Simulation summary

formula & symmetry & theory & result \\
\hline
ZnSnSi$_{4}$O$_{10}$ & #130 & r2SCAN meta-GGA & distance to the next valence band 0.00 eV \\
SrMgCl$_{4}$ & #88 & r²SCAN+rVV10 & electron mass (in the ab plane) 0.39 m_e; electron mass (along c) 0.42 m_e \\